At the r²SCAN+D3(BJ)-ATM level, hexagonal La2LuO6Sc [P-6m2] shows a calculated band gap Eg of 3.65 eV.
According to r²SCAN, Fe substituting for Ru (site 1 of 2) in Ru4RhAl5 [P4/mmm] (1 in 16) has a unit-cell parameter a of 2.984 Å, a c-axis length of 14.89 Å, a ⟨d⟩ from the doped site to its 8 NNs of 2.652 Å and a per-atom volume change ΔV/V0 of 0.145 %.
At the HSE12 level, the (100) surface of SrIn2I4 [C2/m] (6.1 Å film) shows a calculated band gap Eg of 3.39 eV.
At the HSE level, monoclinic ordered Zn0.5Cd0.25Hg0.25Te0.5Se0.5 [C2] shows an E_form of -0.59 eV atom⁻¹.
According to GGA-PBEsol, La substituting for Zr in ZrW2O8 [Pmn21] (1 in 4) has a ΔE_sub of 2.66 eV.
According to PET-MAD-S 1.6 (machine-learned potential), a neutral native zirconium interstitial (Zr(i)) in hexagonal Sb3Zr5 [P6_3/mcm] (Zr-rich limit, 32-atom supercell) has a formation energy E_f of 1.69 eV.
According to r²SCAN, the (001) face of cubic AsCrTe [P2_13] (thickness t = 12.5 Å) has a largest single-site spin moment (m_max) of 3.296 μ_B.
At the HSE level, a neutral N interstitial in monoclinic V6C5 [C2/m] (33-atom cell, V-rich) (remark: doubtful: it includes the strain energy of another functional's geometry) shows a formation energy E_f of 0.33 eV.
At the HSE level, W substituting for Ti in TiNb6Ga [Amm2] (1 in 4) shows a near-Fermi-level density of states (DOS, window half-width ≈ 0.4 eV) of 0.810 states/eV per atom.
At the r²SCAN level, a substitutional bismuth impurity at the tellurium site (Bi(Te)) in orthorhombic K3NbSe2Te2 [Fmm2] (sublattice concentration 1/8) shows a M_tot per cell of 1 μ_B and a largest single-site spin moment (m_max) of 0.346 μ_B.
At the PBEsol+DMFT level, gillardite (Cl2Cu3H6NiO6) shows a maximum dynamically screened moment of a d shell in the paramagnetic state of 1.867 μ_B and a max. instantaneous d moment of 1.901 μ_B.
According to HSE, tetragonal PdPt9Ti2 [P4/mmm] has a near-Fermi-level density of states (DOS, window half-width ≈ 0.4 eV) of 0.574 states/eV per atom.
According to WC, a neutral palladium antisite on the bismuth site (Pd(Bi)) (5-fold site) in tetragonal Bi3GePd4Sr2 [P-4m2] (30-atom cell, μi = μi(pure element)) (remark: doubtful: it includes the strain energy of another functional's geometry) has a formation energy E_f of 1.50 eV.
According to r²SCAN, a neutral carbon monovacancy (V(C)) (next to 1 Ge and 3 Sn) in trigonal ordered Sn0.5Ge1.5C [P3m1] (calculated in a cell of 24 atoms) has a mean radial displacement of the defect's first coordination shell (positive outward) of -0.282 Å and a max. displacement of host atoms of 1.074 Å.
According to HSE, Ag6AsPO8 [R3] (remark: doubtful) has a median of the optical transition energies of 9.817 eV and a ΔE_mix vs. R3c Ag3PO4 and R3c Ag3AsO4 of 2.502 meV/atom.
At the r²SCAN level, Ag substituting for Pt in IrCo2Pt [P4/nmm] (1 in 8) shows a ΔE_sub of 1.01 eV.
According to HSE, a neutral sodium antisite on the palladium site (Na(Pd)) in cubic LuNaO8Pd6 [Pm-3] (calculated in a cell of 32 atoms) (remark: doubtful) has a M_tot per cell of 0.000 μ_B and a largest single-site spin moment (m_max) of 0.000 μ_B.
According to HSE, orthorhombic Ca3InN3 [Cmcm] has a calculated largest energy gap near the Fermi level of 0.949 eV and a calculated energy gap between occupied and unoccupied states of 0.949 eV.
At the optB88-vdW level, TaW2Mo5 [P42/mmc] (remark: doubtful: it includes the strain energy of another functional's geometry) shows an E_form of -0.07 eV atom⁻¹.
According to r²SCAN, a substitutional silver impurity at the ruthenium site (Ag(Ru)) in tetragonal PdRuZr2 [P4/mmm] (sublattice concentration 1/8) has a near-Fermi-level density of states (DOS, window half-width ≈ 0.4 eV) of 0.813 states/eV per atom.
According to BEEF-vdW, rhombohedral Ge4Sn2Te7 [R-3m] has a near-Fermi-level density of states (DOS, window half-width ≈ 0.4 eV) of 0.438 states/eV per atom.
At the HISS level, a (10-10) thin film of Ga3Pt2Sc3 (≈12-Å-thick layer, indices in the ordered crystal's lattice basis) shows a calculated band gap Eg of 0.00 eV.
According to GGA-PBEsol, a 2D sheet of Mo6NS11Se12Ta6 (remark: doubtful) has a work function Φ of 5.83 eV.
At the HSEsol level, the (100) surface of Ir2Si [Pnma] (10.5 Å film) shows a near-Fermi-level density of states (DOS, window half-width ≈ 0.2 eV) of 0.406 states/eV per atom.